Simulation summary

| compound | symmetry | case | method | result |
|---|---|---|---|---|
| Ti2Sr2Sb2OF2 | I4/mmm, no. 139 | biaxially strained by +2.25% in the (001) plane | r2SCAN meta-GGA | DOS near EF (about ±0.2 eV) 0.411 states/eV per atom; ΔE vs. the undeformed cell 9.588 meV per atom; ⟨σ∥⟩ (tension positive) 3.451 GPa |
| IrRhCoCu | P3m1 | - | r2SCAN meta-GGA | DOS near EF (about ±0.2 eV) 0.630 states/eV per atom; average electron speed at the Fermi level 4.987 10⁵ m/s; spin polarisation near the Fermi level -17.73 %; largest atomic spin magnetic moment 2.139 μB |
| Pt2RhCo4Ni | P4/mmm | - | rVV10 | DOS near EF (about ±0.2 eV) 1.203 states/eV per atom; spin polarisation near the Fermi level -58.03 %; shear modulus (VRH average) 99.46 GPa; Hill-averaged Young's modulus 256.8 GPa; elastic stiffness constant C11 294.3 GPa; elastic stiffness constant C12 173.5 GPa |
| BaNiSe3 | P63/mmc | - | DFT-LDA | DOS near EF (about ±0.2 eV) 0.764 states/eV per atom |
| CoV | Pm-3m | - | HSE06 hybrid DFT | DOS near EF (about ±0.2 eV) 0.203 states/eV per atom; spin polarisation near the Fermi level 57.89 %; largest atomic spin magnetic moment 1.765 μB |
| NbSiSe | P4/nmm, no. 129 | biaxially strained by +1.6% in the (001) plane | rSCAN | DOS near EF (about ±0.2 eV) 0.403 states/eV per atom |
| Sn2Co | I4/mcm, no. 140 | biaxially strained by -0.8% in the (100) plane | DFT (PBEsol) | DOS near EF (about ±0.2 eV) 0.477 states/eV per atom; ΔE vs. the undeformed cell 1.797 meV per atom; ⟨σ∥⟩ (tension positive) -2.112 GPa |
| MnCoY | Pmma, no. 51 | - | WC | DOS near EF (about ±0.2 eV) 1.157 states/eV per atom |
| AgV3 | Pm-3m, no. 221 | external pressure of 7.5 GPa | PBEsol+SOC | DOS near EF (about ±0.2 eV) 1.619 states/eV per atom; average electron speed at the Fermi level 2.446 10⁵ m/s |
| D022 Pd3Ta | I4/mmm, no. 139 | biaxially strained by -0.5% in the (110) plane | BLYP | DOS near EF (about ±0.2 eV) 0.392 states/eV per atom; average electron speed at the Fermi level 5.134 10⁵ m/s |
| ZrY2C3 | P-3m1, no. 164 | - | mBEEF | DOS near EF (about ±0.2 eV) 0.594 states/eV per atom |
| Al3Co2Ti3 | P-62m, no. 189 | - | vdW-DF3-opt2 | DOS near EF (about ±0.2 eV) 0.522 states/eV per atom |
| CuIrWTi | Pm, no. 6 | fixed TiWNiCu cell | r2SCAN meta-GGA | DOS near EF (about ±0.2 eV) 0.596 states/eV per atom |
| Cu4Ni5Rh | P4/mmm, no. 123 | - | SOGGA | DOS near EF (about ±0.2 eV) 1.384 states/eV per atom; largest atomic spin magnetic moment 0.431 μB |
| CoZr2As2 | P63/mmc, no. 194 | - | HSE06 hybrid DFT | DOS near EF (about ±0.2 eV) 0.155 states/eV per atom; shear modulus (VRH average) 83.03 GPa; Hill-averaged Young's modulus 209.7 GPa; elastic stiffness constant C11 262.7 GPa; elastic stiffness constant C12 113.1 GPa; elastic stiffness constant C13 102.3 GPa |
| PtFeCa2O6 | R-3, no. 148 | - | mBEEF | DOS near EF (about ±0.2 eV) 0.480 states/eV per atom; spin polarisation near the Fermi level 63.09 %; largest atomic spin magnetic moment 3.618 μB |